the Σ51 (117)[1-10] symmetric tilt grain boundary in fcc Cu (pulled along its normal at 0 K with the lateral lattice held, 48-site bicrystal 2.5 Å across at its narrowest with boundaries 12 Å apart, 450 eV cutoff, strain counted from the clean bicrystal's length, tension positive) was studied in DFT-PBEsol (remark: not fully relaxed), where its normal stress at 18.75% elongation equals 12.5 GPa, its normal stress at 19.5% elongation equals 12.3 GPa and its normal stress at 21% elongation equals 13.2 GPa.